| Crystal | Case | Theory | Remark | Result |
|---|---|---|---|---|
| amorphous phase of Co65Mo35 | quenched from the melt, started from a ferromagnetic spin configuration | r2SCAN on PBEsol geometries | this functional tends to overestimate metals' moments; a learned potential made the glass | average absolute local moment 0.85 μ_B; maximum on-site moment magnitude 1.79 μ_B |
| N dangling bond (backed by two Si) with S in place of the N near the interface of SiO2 on Si3N4 | at a depth of 4.4 Å in amorphous Si3N4 from interface 1 | HSE06 | one site in one model; not checked against measurements | passivation reaction energy (negative if exothermic) exchanging atoms with orthorhombic S8 and N2 molecules (Fermi level at mid-gap of amorphous Si3N4) -0.65 eV |
| adsorbed SiClN(CH3)2 on Co/Si-terminated CoSi2(110) | - | r2SCAN+rVV10//rev-vdW-DF2 | the same calculation in rev-vdW-DF2 missed its lab check | formation energy referenced to gas-phase CH4, NH3, SiH4, HCl and H2 -0.40 eV |
| reaction Hf(CH3O)(MeCp)* → Hf(CH3O)* + (MeCp)* on Hf/N-terminated HfN(100) | - | RPBE//rev-vdW-DF2 | - | reaction barrier measured from the adsorbed reactant 2.26 eV |
| reaction Ni(CH2CHCH2)2* → Ni(CH2CHCH2)* + CH2CHCH2* on Si-terminated NiSi2(111) precovered with 5.2 CH3 per nm² | periodic surface cell of 1.15 square nanometres | RPBE//rev-vdW-DF2 | the barrier may be too high, as the path starts above the reactants' lowest state; the saddle has no imaginary mode on a rigid slab | TS energy vs. gas-phase reactant 0.84 eV; ΔΔE_TS (covered − clean, each vs. gas phase) 2.28 eV |
| Zn on Si's site near the interface of amorphous SiO2 on amorphous InGaZnO4 | 2.1 Å into the amorphous SiO2 from interface 2, at a site bonded to 4 O | TASK | one site in one model; a metastable level in HSE06; includes a wider rearrangement of the stack; involves a charge at which the stack's own anions bond to each other; not converged with the cell's size; the same calculation in HSE06 missed its lab check | 0/-1 trap level above the valence band edge of amorphous InGaZnO4 0.50 eV |
| amorphous Ga-Zn-O with Ga:Zn = 1:1 | Zn atom (bonded to 4 O; 3.25 Å from the defect) at interstitial H (charge -1; as H on metal; nearest metals Ga at 1.6 Å, Zn at 2.2 Å, Ga at 2.5 Å, Zn at 2.9 Å and Zn at 3.0 Å) | HSE06 on r2SCAN geometries | such values missed their lab check; a learned potential made the glass; usually not the lowest form at this charge | ⁶⁷Zn C_Q -33.1 MHz |
| Si0.5Ge0.5(100) with all dimers as OH–Si–Ge–H, alternating in orientation along the row | O atom (bonded to 2 Si of the surface) of adsorbed atomic O, adsorbed at a surface density of 0.82 × 10¹⁴ per cm² | r2SCAN ΔSCF on r2SCAN+rVV10 geometries | not checked against measurements; one random arrangement of the alloy; a bond of the surface opens | XPS chemical shift of O 1s vs. O bonded to 2 H in H2O(g) -4.29 eV; O 1s binding-energy shift excluding final-state relaxation, relative to O coordinated to 2 H in gaseous H2O 0.00 eV; final-state contribution to the O 1s core-level shift relative to O bonded to 2 H in gas-phase H2O -4.29 eV |